crystal	symmetry	system	method	remark	result
cubic NiAl	Pm-3m	-	DFT-r2SCAN	-	bulk modulus (uniform strain with no internal relaxation) 180 GPa
trigonal W2C	P-31m	-	DFT-r2SCAN	-	bulk modulus (uniform strain with no internal relaxation) 356 GPa
am-Mo36Si18N46	-	spin-unpolarized	DFT-r2SCAN	not checked against measurements; a learned potential made the glass; rough, from one cell	bulk modulus 210 GPa
Co	P63/mmc	ferromagnetic	RPBE	-	bulk modulus (uniform strain with no internal relaxation) 189 GPa
Ta2AlC	P63/mmc	-	DFT-r2SCAN	-	bulk modulus (uniform strain with no internal relaxation) 236 GPa
cubic PtAl2	Fm-3m	-	DFT-r2SCAN	-	bulk modulus (uniform strain with no internal relaxation) 143 GPa
hexagonal Ti2AlN	P6_3/mmc	-	DFT-r2SCAN	-	bulk modulus (uniform strain with no internal relaxation) 186 GPa
tetragonal TiAl	P4/mmm	-	DFT-r2SCAN	run without spin, though r2SCAN would give the crystal moments	bulk modulus (uniform strain with no internal relaxation) 121 GPa
hexagonal TaN	P-6m2	-	DFT-r2SCAN	-	bulk modulus (uniform strain with no internal relaxation) 361 GPa
orthorhombic TiSi2	Cmcm	-	DFT-r2SCAN	-	bulk modulus (uniform strain with no internal relaxation) 145 GPa
VSi2	P6222	-	DFT-r2SCAN	-	bulk modulus (uniform strain with no internal relaxation) 189 GPa